Simulation summary

α-cristobalite SiO₂(101) terminated by 4.9 non-geminal single silanol groups per nm², reaction O-WCl3(OH)* + H2O → O-WCl2(OH)2* + HCl (co-reactant's ligand exchange; following O-H* + WCl5 → O-WCl4* + HCl and then O-WCl4* + H2O → O-WCl3(OH)* + HCl; the grafted W is bonded to one O and one OH of the surface), 1.63 nm² cell by RPBE//r2SCAN+rVV10 (remark: r2SCAN+rVV10 missed its lab check on barriers; a higher saddle may lie on the way; a lower path may exist) -> activation barrier relative to the adsorbed state 0.83 eV, apparent activation energy (TS relative to the separated reactants) 0.02 eV, ΔE‡_rev (adsorbed products) 0.15 eV, overall energy barrier including desorption (largest rise from any state to a later one) 0.83 eV
H-terminated Ge(100)-(2×1) (one H per dimer atom), etch step (*Ge)2(*GeH)Ge(NH2) + H2O(g) → (*Ge)2Ge(NH2)(OH) + *GeH2 (H2O breaking the Ge-Ge dimer bond), 1.28 nm² cell by RPBE//r2SCAN+rVV10 (remark: r2SCAN+rVV10 missed its lab check on barriers) -> activation barrier relative to the adsorbed reactants 1.30 eV, E(TS) − E(separated reactants) 1.23 eV, reverse barrier height 0.72 eV